Calculated properties

GGA-PBE predicts that the (101) surface plane of tetragonal Ta₂Si [I4/mcm, No. 140] (5.9 Å slab) has a mean distance to the nearest neighbour of 2.577 Å, a distance between the film's outermost nuclei of 4.237 Å and a shortest distance between two atoms of 2.517 Å. GGA-PBE predicts that the (100) surface plane of tetragonal In₄GaAs₂Bi₃ [I-4m2, No. 119] (6.9 Å slab) has a work function of 4.23 eV. r²SCAN predicts that tetragonal Ni₂ZnO₄ [I4₁/a, No. 88] has a net magnetic moment of 0.29 μB/atom. GGA-PBE predicts that the (001) surface of SnOS [P213] (8.6 Å film) has a calculated smallest direct gap of 0.733 eV. GGA-PBE gives orthorhombic TiPtSi₂ [Pmn2₁, No. 31] a density of states within about 0.2 eV of the Fermi level of 0.370 states/eV per atom. DFT-LDA gives monoclinic Ga₂Al₂Sb₃As [Pm, No. 6] a volume of 26.5 Å³/atom. PBE+D3(BJ) predicts that Ge incorporated on the Sb sublattice (Ge(Sb)) in cubic ordered Al₀.₂₅Ga₀.₇₅Sb [P-43m, No. 215] (6.25% Ge-doped) has a calculated widest gap near the Fermi level of 0.364 eV and a calculated gap between filled and empty levels of 0.000 eV. MACE-MPA-0 (machine-learned potential) predicts that luzonite-type In₀.₂₅Ga₀.₇₅P has a volume of 22.4 Å³/atom. r²SCAN predicts that Na2CuAgCo4O8 [P-1] has a mean distance from Cu to its 6 nearest neighbours of 2.323 Å. GGA-PBE predicts that the (001) surface plane of orthorhombic ordered Si₀.₅Sn₀.₅ [Pmma, No. 51] (H-capped slab of thickness 18.1 Å) has an ionization energy of 4.07 eV. r2SCAN+rVV10 gives Cl incorporated on the S sublattice (Cl(S)) (site 5 of 5) in trigonal Zr₃TiS₅Se₃ [P3m1, No. 156] (6.67% Cl-doped) a calculated widest gap near the Fermi level of 0.422 eV and a calculated gap between filled and empty levels of 0.000 eV. r²SCAN gives hexagonal Be₃Mg [P-6m2, No. 187] a volume of 11.6 Å³/atom.